First-principles data

Calculations on a Zn atom (bonded to 3 O; to 4 O without the defect; 2.29 Å from the defect) at an O vacancy holding two H (charge 0; as two H on metals; the missing O was bonded to 4 Zn; nearest metals Zn at 1.7 Å, Zn at 2.0 Å, Zn at 2.5 Å, Zn at 3.1 Å and Zn at 3.4 Å) in amorphous In-Zn-O with In:Zn = 1:3 with LAK on r2SCAN geometries (remark: such values missed their lab check; a learned potential made the glass; includes a lasting rearrangement of the glass; the sign means little, as η is near 1) yield a quadrupole coupling C_Q of ⁶⁷Zn of 47.4 MHz.

With RPBE on rescaled r2SCAN geometries, we obtain for N$_\text{i}$ migration in W$_{2}$C (space group P$\bar{3}$1m, No. 162) (in its equilibrium configuration N kicks out a host C atom and occupies its site) (remark: not checked against measurements; the lowest interstitial has a host atom off its site, which may take a high barrier to reach; in the undisturbed crystal it would dissolve less, bind to vacancies more strongly and perhaps move faster; reaching this path from the most stable site may cost more) a migration barrier for diffusion within the (001) plane (without zero-point energy) of 0.99 eV and a migration barrier for diffusion within the (001) plane (with zero-point energy from r2SCAN) of 0.97 eV.